DFT results

bare Mo(110), reaction SiMe3(NHSiMe3) → hmds* + H* (by N-H scission; SiMe3(NHSiMe3) = hexamethyldisilazane), 1.12 nm² cell; r2SCAN+rVV10 (remark: not checked against measurements); reaction energy from the separated reactants to the adsorbed products -1.67 eV